{"compound": "V adatom on Mo(100)", "method": "GGA-PBEsol", "distance to the closest Mo atom at the transition state for the easiest surface hop [angstrom]": 2.17, "height h at the TS of the most favorable hop, above the top atom of the clean surface [angstrom]": 1.00, "Bader charge at the saddle point of the lowest-barrier hop [e]": 0.36, "magnitude of the Hirshfeld atomic spin population N↑ − N↓ of the adatom at the easiest hop's saddle point [μ_B]": 0.00}